First-principles data

Crystal	System	Method	H kinetic energy perpendicular to the surface at 68.38 fs [eV]
Si(111):H (1 H per top Si) + 5.2 HF/nm²	recoil ejection of H from the surface, kick along the outward normal to the H atom, which has 1 H-Si bond to the surface and lies 1.44 Å below the highest atom, 1.15 nm² cell at 0 K, one trajectory after a recoil of 4.168 eV	r2SCAN molecular dynamics	0.02